Hf2O3S in P2_1/c by HSE06 → theoretical energy band gap 3.1 eV
CaPdO3 in Pnma by HSE06 → theoretical direct band gap 1.70 eV, theoretical band gap with SOC 1.56 eV
Mg8HfSi7F48 in R-3 by r2SCAN → average volume per atom 12 A^3/atom
BaSnAs2 in I-42d by r²SCAN+rVV10 → formation energy -0.7 eV atom⁻¹
Na2MgGeO4 in C2221 by HSE06 → average volume per atom 14 A^3/atom
MgSnO3 in P21/c by r2SCAN → formation energy -2.3 eV atom⁻¹
Dy2Co2Sn in Immm by r2SCAN → average volume per atom 20 A^3/atom
TaW2Co2NiB3 in P21/c by r2SCAN → net spin moment 0.0 μ_B/atom
In14Ge6TeS28(011) in P-1 by r2SCAN → surface energy σ 0.2 J/m^2
Ca24Mg7AuO32 in C2/m by PBE0 → density 3.72 g/cm^3, energy relative to competing phases 100 meV atom⁻¹
HoSc3Se in Cmcm by r2SCAN → density 5.37 g/cm^3, energy relative to competing phases 121 meV atom⁻¹, D(E_F) 0.74 per eV per atom
NiRhP6(101) in C2/m by r2SCAN → surface energy σ 1.1 J/m^2
SrBeGeO4(10-10) in P6_3 by r2SCAN → surface energy σ 1.5 J/m^2
Ca2Ta5C6 in R-3m by r2SCAN → net spin moment 0.0 μ_B/atom
Cs2TeSe3 in P-3 by r²SCAN+rVV10 → average volume per atom 44 A^3/atom
Ba2Sr3CaSi2O10 in Cmmm by HSE06 → average volume per atom 15 A^3/atom
Ag2Hg4Ni3F30(0001) in P-3 by r²SCAN+rVV10 → electron affinity E_ea calculated with a semilocal XC functional 9.27 eV, IE (semilocal DFT) 10.84 eV
CsRh8Si8 in P4/m by r2SCAN → density 6.73 g/cm^3, energy relative to competing phases 389 meV atom⁻¹, cohesive energy per atom 5.20 eV atom⁻¹, D(E_F) 0.54 per eV per atom
MgVOsIr in Pmma by RPA on RPBE's orbitals, for r²SCAN's lowest face → RPA surface energy 1.95 J/m^2
MnTi3Te6 in R-3 by r2SCAN → incompressibility 40 GPa
Ti3TaNbC4N in Cm, (010) surface by r2SCAN → E_vac − E_F 3.5 eV
BeSiN2 in Pbam by r2SCAN → density 3.22 g/cm^3, energy relative to competing phases 11 meV atom⁻¹, cohesive energy per atom 5.90 eV atom⁻¹ [measured: BeSiN2 (wurtzite, P63mc): density = 3.12 g/cm³ (pycnometric)]
V2SiO4 in Fd-3m by r2SCAN → maximum local magnetic moment 2.05 μ_B, magnetization 0.00 T, energy advantage of parallel spin alignment over the best alternative arrangement -448 meV per magnetic atom
LiAs3O8 in P2/c by r²SCAN+rVV10 → net spin moment 0.0 μ_B/atom